DFT results

β-Si₃N₄(101̄0) with 4.5 × 10¹⁴ NH₂/cm² and 4.5 × 10¹⁴ NH/cm², etch step (*N)SiF3 + HF(g) → *NH + SiF4(g) (HF breaking the last Si-N back bond; once the site has reacted with 2 HF; the site also has a dative bond to *NH2), lateral cell size: 1.32 nm² / r²SCAN+rVV10 / Si-F distance at the transition state (a bond that the reaction forms) 2.05 Å / N-H distance at the transition state (a bond that the reaction forms) 1.62 Å / scissile F–H bond length in the transition structure 1.02 Å / transition-state Si-N bond length, shorter of the two bonds broken 1.90 Å / transition-state Si-N bond length, longer of the two bonds broken 2.00 Å / lower bound on the wavenumber of the unstable (imaginary) mode at the TS 443 cm^-1
α-cristobalite SiO₂ cut along the (101) plane and hydroxylated to 4.9 Q³ Si–OH groups per nm², etch step (*O)3SiF + HF(g) + H2O(g) → (*O)2SiF2 + *OH + H2O(g) (HF breaking the Si-O back bond, with H2O as the proton's relay; biaxially strained by +2%), lateral cell size: 1.70 nm² / r²SCAN+rVV10 / Si-F distance at the transition state (a bond that the reaction forms) 1.78 Å / O-H distance at the TS (shorter of the two bonds formed) 1.03 Å / O-H bond length at the saddle point, longer of two new bonds 1.63 Å / scissile F–H bond length in the transition structure 1.49 Å / scissile O–H bond length in the transition structure 1.02 Å / scissile Si–O bond length in the transition structure 1.72 Å